monoclinic Ti2RuO6 [P21/c] was studied in DFT (r2SCAN), where its volume equals 10.4 Å³/atom.

Within r2SCAN+U, CaMn2F6 [P-3m1] is found to have a density of 4.01 g/cm³ and an energy above competing phases of 27 meV/atom.